Calculated properties

Q: What does HSE06 hybrid DFT give for Sb-for-Te substitution in a freestanding 2H-phase MoTe<sub>2</sub> monolayer (remark: such sites, shapes and spins missed their lab check)?
A: The d<sub>min</sub>(Sb–Mo) in charge state -1 is 2.75 angstrom and the atomic charge of Sb by Bader partitioning, total charge -1 is -0.12 e.